ZnPdCu2 (P4/mmm) | HSE06 (remark: doubtful: the cell and its end members may not have kept one structure) | ΔH_mix relative to PdCu (Pm-3m) and ZnCu (Pm-3m) -184.1 meV per atom